Computed values

With r²SCAN+rVV10, from the Fermi surface, we obtain for Sc3SbTe2 [R-3m] a directionally averaged Drude plasma energy of 3.21 eV.
With r²SCAN, from the Fermi surface, we obtain for B2 nickel titanium [Pm-3m] a directionally averaged Drude plasma energy of 5.87 eV.
With r²SCAN, from the Fermi surface, we obtain for YNb2Al4 [I4/mmm] a directionally averaged Drude plasma energy of 3.69 eV.
With r²SCAN, from the Fermi surface, we obtain for AgZrSc2 [P4/mmm] a directionally averaged Drude plasma energy of 3.96 eV.
Calculations on Nb4BaK3O12 [Im-3m] with r²SCAN, from the Fermi surface yield a directionally averaged Drude plasma energy of 2.87 eV.
Calculations on Hf3LiN4 [I4/mmm] with r²SCAN, from the Fermi surface yield a directionally averaged Drude plasma energy of 5.00 eV.
Calculations on Ru2CeGe2 [I4/mmm] with r²SCAN+rVV10, from the Fermi surface yield a directionally averaged Drude plasma energy of 3.32 eV.
Calculations on SnTaS2 [P63/mmc] with r²SCAN, from the Fermi surface yield a directionally averaged Drude plasma energy of 4.34 eV.